Simulation summary

| Crystal | Theory | Remark | Result |
|---|---|---|---|
| a-Ge<sub>38</sub>Te<sub>22</sub>Se<sub>40</sub> (at.%) | r2SCAN+rVV10 | a learned potential made the glass | harmonic heat capacity at 100 K 0.205 J/g·K; harmonic heat capacity at 150 K 0.241 J/g·K; harmonic heat capacity at 200 K 0.258 J/g·K; harmonic heat capacity at 250 K 0.267 J/g·K; harmonic heat capacity at 300 K 0.273 J/g·K; harmonic heat capacity at 400 K 0.278 J/g·K |
| a-(Al<sub>2</sub>O<sub>3</sub>)<sub>0.69</sub>(La<sub>2</sub>O<sub>3</sub>)<sub>0.31</sub> | r2SCAN+rVV10 | a learned potential made the glass | ion-clamped dielectric constant 3.26; static dielectric constant κ 13.6 |
| amorphous Si84Ba6Al5B5 oxynitride with 80% N | r2SCAN+rVV10 | a learned potential made the glass | harmonic heat capacity at 100 K 0.175 J/g·K; harmonic heat capacity at 150 K 0.308 J/g·K; harmonic heat capacity at 200 K 0.431 J/g·K; harmonic heat capacity at 250 K 0.539 J/g·K; harmonic heat capacity at 300 K 0.630 J/g·K; harmonic heat capacity at 400 K 0.767 J/g·K |
| a-Ge<sub>26</sub>Te<sub>66</sub>S<sub>8</sub> (at.%) | r2SCAN+rVV10 | a learned potential made the glass | ρ 5.123 g/cm3; Young's modulus 18.712 GPa; mean coordination number 2.587; average bond length 2.629 Å; formation energy E<sub>f</sub> 0.031 eV per atom |